DFT results

r2SCAN-D4//ωB97X-D3(BJ) predicts that the gas-phase dissociative electron attachment e⁻ + CoCp(CO)(NCMe) → CoCp(CO)⁻ + MeCN (NCMe: acetonitrile) (remark: not checked against measurements; the double hybrid and the other functionals disagree; a ground state's spin is unsure) has a thermochemical threshold energy at 0 K of -0.17 eV. r2SCAN+rVV10 predicts that bare Nb(110) following oxygen adsorption, 26.1 × 10¹⁴ cm⁻² O added (0.92 nm² cell) (remark: a rebuilt layer, which a real surface needn't reach; from a provisional projection) has a mean O-Nb ICOHP (added O bonded to 4 Nb) of -3.27 eV and a mean O-Nb bond order ICOBI (added O bonded to 4 Nb) of 0.40. rev-vdW-DF2 on r2SCAN+rVV10 geometries gives one H2O molecule in amorphous-phase ZrSiO$_{4}$ (remark: not checked against measurements; a learned potential made the glass; for the intact gas, which may also react with the glass) a solution energy at the lowest site (from the free gas, negative if bound, median over 5 cells) of -1.06 eV. r2SCAN meta-GGA gives an O atom (bonded to 2 In and 1 Zn; 3.45 Å from the defect) at an O vacancy (charge +2; the missing O was bonded to 2 In, 1 Ga and 1 Zn; nearest metals In at 2.0 Å, Ga at 2.1 Å, In at 2.6 Å, Zn at 2.8 Å and Zn at 3.2 Å) in non-crystalline In–Ga–Zn oxide with [In]:[Ga]:[Zn] = 3:1:2 (remark: such values missed their lab check; a learned potential made the glass; includes a lasting rearrangement of the glass) a quadrupole coupling C_Q of ¹⁷O of 5.15 MHz and a field-gradient asymmetry η of 0.82. r2SCAN-D4//ωB97X-D3(BJ) predicts that the gas-phase dissociative ionization e⁻ + Zn(dmp)2 → Zn(dmp)⁺ + dmp + 2 e⁻ (dmp: 3-dimethylaminopropyl) (remark: not checked against measurements) has a thermochemical threshold energy at 0 K of 8.82 eV. LC-ωPBE-D3(BJ)/SMD//B3LYP-D4 with no outer waters predicts that the reaction [MoO$_{2}$(C$_{6}$H$_{4}$O$_{2}$)(OH)(H$_{2}$O)]⁻ + C$_{6}$H$_{6}$O$_{2}$ ⇌ [MoO$_{2}$(C$_{6}$H$_{4}$O$_{2}$)(C$_{6}$H$_{5}$O$_{2}$)(H$_{2}$O)]⁻ + H$_{2}$O in aqueous solution (ligand, in any protonation state: catecholate) (remark: not checked against measurements, and ωB97M-V/SMD's mean absolute error on binding constants is 9.3 log units) has a log10 of the equilibrium constant at 25 °C of 0.4. HISS + one-dimensional multiphonon theory with HSE06 coupling predicts that Zr on Ga's site next to a vacancy of Ga in β-Ga2O3 (space group C2/m) (on the Ga site with 4 O neighbours at a mean 1.84 Å and the Ga site with 4 O neighbours at a mean 1.84 Å, net spin 1 μB at charge -1 and 0 μB at charge -2, in a metastable form at charge -1) (remark: it has rearranged away from the named sites; one charge is never the lowest (negative U); such values missed their lab check badly, and real capture can be far faster) has a direct multiphonon capture cross-section at 300 K (electron capture at charge -1) of 1.8e-22 cm². harmonic transition-state theory on RPBE//rev-vdW-DF2 predicts that CoH(PF$_{3}$)$_{4}$* → Co(PF$_{3}$)$_{4}$* + H* on Si-terminated CoSi$_{2}$(111) with 6.1 Si/nm² preadsorbed (1.49 nm² cell) (remark: the barrier may be too low, as DFT didn't follow the whole path) has a log10 of the reaction probability per collision from the gas (300 °C) of -12.8.